First-principles data

Compound	Symmetry	Case	Theory	Remark	Result
pristine Cu(111)	-	surface Cu atom (bonded to 9 Cu, and to C of the adsorbate; 0.1 Å above the adsorbate-free surface's top heavy atom; one of 3 alike) beside reacted Fe(CO)5 (split into C4FeO4 (on Cu) and CO (on Cu)), coverage 1.14 × 10¹⁴ cm⁻²	r2SCAN on r2SCAN+rVV10 geometries	other products may be lower	Bader charge on Cu in the ground state 0.10 e; Bader charge of Cu with the core hole (hole charge included) 0.56 e; CLS_max − CLS_min for Cu 2p3/2 over like atoms (initial state) 0.17 eV
amorphous HfF$_{4}$	-	ligand transfer F* + SiCl4 → Cl* + SiFCl3, which hands Cl to a top Hf atom (originally bonded to 6 F), cell area 1.39 nm²	RPBE//r2SCAN+rVV10	r2SCAN+rVV10 missed its lab check on barriers; one site of one small amorphous model	activation energy from the adsorbed state 1.03 eV; E$_{TS}$ relative to the separated reactants 1.35 eV; E$_{TS}$ − E$_{products}$(ads) 0.86 eV; effective activation energy E$_{a}$,eff (largest uphill climb from any state to a later one, desorption included) 1.35 eV
H$_{2}$_i molecule in a-In-Ga-Zn-O at an In:Ga:Zn atomic ratio of 2:1:3	-	-	HSE06 (relaxed in HSE06)	a learned potential made the glass; not checked against measurements	site-to-site standard deviation of the lowest barrier for splitting H$_{2}$ into one metal-bonded hydrogen and a hydroxyl group in a single hop (sites beside voids, charge 0) 0.18 eV; site-to-site standard deviation of the lowest activation energy for a single H$_{2}$ hop (sites beside voids, charge 0) 0.37 eV
amorphous InGaZnO4 of low density (5.24 g/cm³)	-	O atom (bonded to 1 Ga and 2 Zn; 3.84 Å from the defect) at interstitial H (charge -1; as a hydroxyl; nearest metals Zn at 2.5 Å, Ga at 2.5 Å, In at 2.6 Å, In at 2.7 Å and Zn at 3.0 Å)	r²SCAN	not checked against measurements; a learned potential made the glass; metals trap two of the electrons, and in HSE06 such forms are almost never as stable as charge +1; includes a lasting rearrangement of the glass; without the cell's charged background, about 0.2 eV higher per unit of positive charge; with the core hole its sign may differ	ΔE$_{B}$(O 1s, initial state) with respect to the pristine-film O average -0.31 eV; initial-state ΔBE(O 1s) vs. the same atom without the defect -0.38 eV
the third transition state in the aqueous cleavage of the Si-N bond of Si(NH2)2F-NHSiH3 (a cluster model of silicon nitride) by HF with HCl	-	3 further explicit waters, etchant at 1 mol/L, its parts already together, associative path; at this point: Si-O forms	B3LYP-D4/C-PCM	-	Si–N distance to the leaving group 1.886 angstrom; magnitude of the imaginary wavenumber 72 cm-1; Si···O distance for the bond being formed 2.725 angstrom; angle of the bond being formed to the leaving-group bond 75 °
a free-standing (100) film of 6 cation layers cut from rutile (P42/mnm) TiO2	-	2×2 cell, with 3 × (O replaced by 2 F) on each face per 54 Å² cell	r2SCAN+rVV10	not checked against measurements	mean d(cation–F) for 1-coordinate F at the surface 1.75 angstrom; avg. Bader charge of surface F (1-fold cation-coordinated) -0.58 e; ⟨M–F⟩ bond length of 2-coordinated surface F atoms 1.98 angstrom; mean Bader charge of 2-coordinate fluorine at the surface -0.71 e; ⟨M–O⟩ bond length of 2-coordinated surface O atoms 1.80 angstrom; mean Bader charge of 2-coordinate oxygen at the surface -1.00 e
appearance of H⁺ from gaseous GaH$_{2}$ under electron impact (co-products: GaH + 2 e⁻)	-	-	PBE0-D3(BJ)//ωB97X-D3(BJ)	not checked against measurements	thermochemical threshold at 0 K 15.31 eV
rutile SnO2	P42/mnm	Au on Sn's site	r²SCAN	this charge state isn't settled	nearest-neighbor Au-O distance (charge state 0) 2.02 angstrom; off-center distance of the Au dopant, charge state 0 0.00 angstrom